Computed values

r²SCAN ΔSCF predicts that a Pt atom (bonded to 1 F at 2.24 Å and 9 Pt at 2.65 to 3.02 Å; bonded to the added F; 0.3 Å into the electrode from the electrode's outer plane) at interstitial F (1.9 Å into the monoclinic HfO2(010) from the electrode's outer plane) in a stack of m-HfO₂(010) between Pt(111) electrodes (remark: atoms' shifts narrowly missed their lab check; one small model of the interface) has a core-level Pt 4f binding-energy shift (relative to the same atom without the defect) of 0.08 eV.